Computed values

Q: What does SOGGA give for CsSnF2Br (space group Cm, no. 8) (remark: without LO-TO splitting)?
A: The ω_max(Γ) is 379 cm⁻¹.

Task: estimate the r2SCAN meta-GGA result for MgHfN2 (space group Pnma, no. 62) (remark: without LO-TO splitting).
Answer: ω_max(Γ) 761 cm⁻¹